DFT results

At the r2SCAN level, scandium indium sulfide (Sc3InS6) [R3] shows a mean Sc on-site force constant of 127 N/m, a mean In on-site force constant of 109 N/m and a mean S on-site force constant of 113 N/m. According to r²SCAN+rVV10, BiTeSe [C2/m] (300 K) has a median group speed of heat-carrying modes in the direction of poorest heat conduction of 1.0 km s⁻¹ and a κ-weighted median phonon lifetime for transport along the least conductive direction of 19 ps. At the r2SCAN level, the Sc-Zn-Al compound Sc2Zn5Al [Amm2] shows an electron-phonon coupling parameter λep of 0.40, a percentage of the electron-phonon coupling constant λ from the three lowest branches of 28 %, a superconducting critical temperature Tc of 0.26 K, an anisotropic superconducting transition temperature of 0.32 K, a McMillan Tc of 0.32 K and a critical temperature Tc estimated with the Allen–Dynes equation of 0.33 K. According to r²SCAN+rVV10 and r²SCAN, Tl2CdGeTe4 [I-42m] (remark: signs depend on the cell's orientation) has a piezoelectric strain constant d14 of 27.7 pC/N and a piezoelectric strain constant d36 of 34.1 pC/N. According to HSE06 + spin-orbit coupling, holes in In3GaF6 [Fmmm] has a thermopower at room temperature for a doping level of 1e+18 cm⁻³ of 564 uV/K, a thermopower at room temperature for a doping level of 1e+19 cm⁻³ of 366 uV/K, a thermopower at room temperature for a doping level of 1e+20 cm⁻³ of 170 uV/K and a thermopower at room temperature for a doping level of 1e+21 cm⁻³ of 43 uV/K. According to r2SCAN, Hf2C [Fd-3m] has a Hf–C nearest-neighbor distance of 2.26 angstrom. According to r2SCAN, yttrium ruthenium phosphide (YRu2P2) [I4/mmm] has a centroid of the Y-projected phonon DOS of 135 cm⁻¹, a centroid of the Ru-projected phonon DOS of 194 cm⁻¹ and a centroid of the P-projected phonon DOS of 321 cm⁻¹. According to r²SCAN+rVV10, K2AgAuTe2 [P-6m2] has a centroid of the K-projected phonon DOS of 110 cm⁻¹, a centroid of the Ag-projected phonon DOS of 86 cm⁻¹, a centroid of the Au-projected phonon DOS of 60 cm⁻¹ and a centroid of the Te-projected phonon DOS of 98 cm⁻¹. At the r²SCAN+U and HSE06 level, rubidium chromium oxide (RbCr3O8) [C2/m] shows an ion-clamped dielectric constant of 3.54, an ionic part of the relative permittivity of 3.48, a real part of the refractive index of 1.88, a birefringence magnitude of 0.237, a sub-gap reflectivity R of 0.094 and a high-frequency polarizability α∞ of 20.5 Å³ per formula unit. At the r2SCAN level, holmium cobalt boride (HoCo3B2) [P6/mmm] shows a frequency-pressure slope of the highest phonon mode of 5.6 cm-1/GPa, a mode Grüneisen parameter γ(ω_max) of 1.93, a γ_min for phonon modes with ω ≥ 50 cm-1 of 0.58 and a bulk modulus B of 212 GPa. At the r2SCAN level, BaMg5As4 [P-3m1] (at 300 K) shows a κ_lat of 1.4 W m-1 K-1, a phonon thermal conductivity of the isotopically pure crystal of 1.4 W m-1 K-1, a phonon thermal conductivity for a grain size of 100 nm of 1.2 W m-1 K-1, a lattice thermal diffusivity of 0.88 mm²/s, a volumetric specific heat at constant volume of 1.61 MJ/(m³ K) and an anharmonic phonon line width in % of frequency (heat-capacity-weighted average) of 4.0. At the r²SCAN+U level, AgNi2TeO6 [P1] (600 K) shows a cubic-to-harmonic force ratio in percent at classical thermal displacements of 22, a percentage of the inverse lifetime of heat-carrying phonons due to four-phonon collisions of 14 and a percentage of lattice thermal conductivity from wave-like tunnelling of 15.